Calculated properties

| Compound | Space group | Case | Method | Result |
|---|---|---|---|---|
| CaYNi4Si4 | Cmmm | - | r²SCAN | modulus of elasticity in shear 70 GPa; Young's modulus 178 GPa |
| ScGeSe | P4/nmm | V_Sc×, Sc-rich | r²SCAN | E_form 5.2 eV |
| NaZrInB | P-3m1 | - | r²SCAN+rVV10 | volume per atom 19 Å³ per atom |
| In3N | Imm2 | - | LDA | bulk modulus B0 52 GPa |
| HgMnTeO6 | P-31c | - | r²SCAN+U | bulk modulus B0 129 GPa |
| ReBr3 | P21/m | - | r²SCAN+rVV10 | modulus of elasticity in shear 9 GPa; Young's modulus 22 GPa |
| La3AlO6 | Cmc21 | - | r²SCAN | volume per atom 16 Å³ per atom |
| K2Mg3Cl8 | R-3m | - | r²SCAN+rVV10 | formation energy per atom -2.2 eV per atom |